{"compound": "MgLaNO (100) surface", "space_group": "Pca2_1", "system": "11.4 Å film", "method": "r2SCAN+D3(BJ)-ATM", "calculated Eg^dir [eV]": 1.905}
{"compound": "DyNi2Si2", "space_group": "I4/mmm", "method": "PBEsol", "E_f [eV/atom]": -0.90}
{"compound": "K2HgCl4", "space_group": "C2/m", "method": "r2SCAN+D4", "calculated bandgap [eV]": 2.96}
{"compound": "Rh2AsBi", "space_group": "P2_1/c", "method": "PBEsol", "bulk modulus K [GPa]": 129}